A two-dimensional crystal of InSbSTe2 was studied in DFT (PBEsol) (remark: doubtful), where its valence band maximum below the vacuum level equals 4.5 eV.

A sheet of Ga6Se5S was studied in DFT (PBE) (remark: doubtful), where its valence band maximum below the vacuum level equals 5.9 eV.

A two-dimensional crystal of SnSSe was studied in HSE06@PBE (remark: doubtful), where its valence band maximum below the vacuum level equals 6.6 eV.

Within r2SCAN meta-GGA, a sheet of Hf4PtS8TeSe (+0.75% biaxial strain in its plane) is found to have a valence band maximum below the vacuum level of 5.4 eV.

A sheet of GaTe was studied in r2SCAN meta-GGA, where its valence band maximum below the vacuum level equals 5.5 eV.

Within DFT (PBE), a two-dimensional crystal of BiSbTe3 (+1.5% biaxial strain in its plane) is found to have a valence band maximum below the vacuum level of 5.2 eV.

A two-dimensional crystal of Sr3SO6 was studied in DFT-LDA, where its valence band maximum below the vacuum level equals 4.6 eV.

A two-dimensional crystal of GaInSe2 (+4% biaxial strain in its plane) was studied in PBE+D3(BJ) (remark: doubtful), where its valence band maximum below the vacuum level equals 5.8 eV.

Within DFT (PBE), a sheet of BN is found to have a valence band maximum below the vacuum level of 5.8 eV.

A two-dimensional crystal of NiMgCl4 was studied in DFT (PBEsol), where its valence band maximum below the vacuum level equals 6.7 eV.

A two-dimensional crystal of BiAsSeTe2 (on the lattice of BiInSeTe2) was studied in r2SCAN meta-GGA (remark: doubtful), where its valence band maximum below the vacuum level equals 5.6 eV.

Within RPBE, a two-dimensional crystal of Sb2Se3 is found to have a valence band maximum below the vacuum level of 5.0 eV.

A sheet of Ge2SSe (+2% biaxial strain in its plane) was studied in HSEsol, where its valence band maximum below the vacuum level equals 5.0 eV.

A sheet of GeSSe (on the lattice of SnSSe) was studied in HSE06 hybrid DFT, where its valence band maximum below the vacuum level equals 6.9 eV.

Within PBE0@PBE, a two-dimensional crystal of ZrHfS4 (+3% uniaxial strain in its plane, at right angles to a shortest lattice vector, other dimensions held) is found to have a valence band maximum below the vacuum level of 7.4 eV.

A two-dimensional crystal of ScBiTe3 was studied in WC (remark: doubtful), where its valence band maximum below the vacuum level equals 4.5 eV.

Within revPBE+D3, a two-dimensional crystal of Bi2CdSe4 is found to have a valence band maximum below the vacuum level of 5.8 eV.

A sheet of WCrO6 was studied in DFT (PBEsol) (remark: doubtful), where its valence band maximum below the vacuum level equals 7.8 eV.

A two-dimensional crystal of MoO3 was studied in r2SCAN meta-GGA, where its valence band maximum below the vacuum level equals 8.9 eV.

Within PW91, a two-dimensional crystal of Bi2Br3I3 (+4.8% uniaxial strain in its plane, at right angles to a shortest lattice vector, other dimensions held) (remark: doubtful) is found to have a valence band maximum below the vacuum level of 6.9 eV.

Within HSEsol, a two-dimensional crystal of Bi2CdS4 is found to have a valence band maximum below the vacuum level of 6.7 eV.

A two-dimensional crystal of GeSb2SeTe3 (+1.2% uniaxial strain in its plane, at right angles to a shortest lattice vector) was studied in DFT (PBE) (remark: doubtful), where its valence band maximum below the vacuum level equals 5.8 eV.

A two-dimensional crystal of Ga3Al5Te4Se4 (+1.6% biaxial strain in its plane) was studied in DFT (PBE) (remark: doubtful), where its valence band maximum below the vacuum level equals 5.2 eV.

Within PBE0@PBE, a two-dimensional crystal of GaSe (+2.25% biaxial strain in its plane) is found to have a valence band maximum below the vacuum level of 6.5 eV.

A two-dimensional crystal of YLaGeI2 (-0.75% biaxial strain in its plane) was studied in PW91+SOC (remark: doubtful), where its valence band maximum below the vacuum level equals 4.8 eV.

A sheet of ZrSn3S8 (+1.5% uniaxial strain in its plane, at right angles to a shortest lattice vector) was studied in r2SCAN meta-GGA, where its valence band maximum below the vacuum level equals 6.9 eV.

A two-dimensional crystal of MoWSe4 was studied in r2SCAN meta-GGA, where its valence band maximum below the vacuum level equals 5.4 eV.

A sheet of InAsSTe2 (on the lattice of InSbSTe2) was studied in PW91 (remark: doubtful), where its valence band maximum below the vacuum level equals 6.2 eV.

Within DFT (PBE), a two-dimensional crystal of Sb2Se2Te (remark: doubtful) is found to have a valence band maximum below the vacuum level of 5.0 eV.

A sheet of MgCaCl4 was studied in HSE06 hybrid DFT, where its valence band maximum below the vacuum level equals 9.2 eV.

Within DFT (PBEsol), a two-dimensional crystal of Al2TeSe is found to have a valence band maximum below the vacuum level of 5.6 eV.

Within DFT (PBE), a two-dimensional crystal of SnSe (+4.5% biaxial strain in its plane) is found to have a valence band maximum below the vacuum level of 5.1 eV.